crystal & space group & case & theory & remark & magnetic moment [μB per atom] & measured \\
\hline
NiCoLaAs2 & - & (100) surface slab, ~8 Å thick & DFT-r2SCAN & - & 0.24 & - \\
ErSF & #129 & - & PBEsol+U & not the ground state & 0.97 & - \\
Fe3RhCo2 & P4/mmm & (110) surface, 4.0 Å film & DFT-r2SCAN & - & 2.30 & - \\
V2ZrHfSe8 & #12 & 2D slab, 1 layer thick & DFT (LDA) & - & 0.18 & - \\
NiCo5Ir & #8 & - & DFT-PBEsol & - & 1.28 & - \\
NiCoFe & #62 & (001)-oriented surface, slab thickness = 3.7 Å & DFT-r2SCAN & - & 1.97 & - \\
Al4Cr3 & #139 & (100)-oriented surface, slab thickness = 6.0 Å & DFT-PBEsol & doubtful: the cells may be in different spin or electronic states, so their differences needn't come from the stated change & 0.38 & - \\
CoC4N2H8O4 & #12 & - & rVV10 & - & 0.16 & - \\
MnTeMoO6 & P21212 & sheet, 1 layer & rVV10 & not the ground state & 0.56 & - \\
Ga4ZnMn5 & #123 & (110)-oriented surface, slab thickness = 7.6 Å & DFT-r2SCAN & - & 1.81 & - \\
FeRuTiGe & #216 & (110)-oriented surface, slab thickness = 4.2 Å & PBEsol+SOC & - & 0.34 & - \\
AuCoBaP & #129 & (100)-oriented surface, slab thickness = 7.6 Å & DFT-r2SCAN & - & 0.00 & - \\
InCo2Y & #51 & (001)-oriented surface, slab thickness = 21.2 Å & HISS & - & 0.85 & - \\
CuNi2 & #15 & (001)-oriented surface, slab thickness = 10.1 Å & HSEsol & doubtful: the cells may be in different spin or electronic states, so their differences needn't come from the stated change & 0.58 & - \\
Cu3O2F2 & #14 & (010)-oriented surface, slab thickness = 12.0 Å & r2SCAN+D3(BJ)-ATM & - & 0.43 & - \\
Ni2PdPtFe6 & #99 & (110)-oriented surface, slab thickness = 3.7 Å & AM05 & - & 2.02 & - \\
CoPd & P-6m2 & (11-20) surface, 4.0 Å film & DFT-PBEsol & - & 1.14 & - \\
MgCo3Al2 & P4/mmm & (110) surface, 8.1 Å film & DFT-r2SCAN & - & 0.39 & - \\
RuFeCa2Ba4Se12 & #12 & - & DFT-r2SCAN & - & 0.20 & - \\
Ni2Co4Ir & #160 & (11-20)-oriented surface, slab thickness = 3.8 Å & DFT-r2SCAN & - & 1.41 & - \\
CsEuS2 & R-3m & (11-20) surface, 8.3 Å film & DFT-PBEsol & - & 1.50 & - \\
IrMnTi4 & #123 & (110)-oriented surface, slab thickness = 8.5 Å & DFT-r2SCAN & doubtful & 0.10 & - \\
NiRh2Cs2S4 & #69 & (110)-oriented surface, slab thickness = 5.1 Å & DFT-HSE06 & - & 0.22 & - \\
LiNbO3-type ULiO3 & - & - & DFT-HSE06 & - & 0.20 & - \\
SnRuU & #189 & - & OFR2 & - & 0.49 & - \\
MnSrTeO6 & #149 & - & DFT-PBEsol & - & 0.33 & - \\
CrRbCl3 & #15 & - & DFT-HSE06 & not the ground state & 0.80 & - \\
LaVNiP2 & I-4m2 & (100) surface, 7.6 Å film & DFT-HSE06 & - & 0.40 & - \\
Pt2FeTi & - & (100) surface slab, ~8 Å slab cut parallel to the {110} planes of the tetragonal parent structure & DFT (LDA) & doubtful & 0.55 & - \\
Al3Fe4 & #139 & (101)-oriented surface, slab thickness = 8.7 Å & DFT-HSE06 & - & 1.56 & - \\
rocksalt NpTe & - & (110)-oriented surface, slab thickness = 8.6 Å & DFT-PBEsol & doubtful & 2.32 & - \\
Ni3Pt & P63/mmc & - & PBEsol+SOC & - & 0.58 & Ni0.75Pt0.25 (alloy): saturation moment per atom = 0.44 μB \\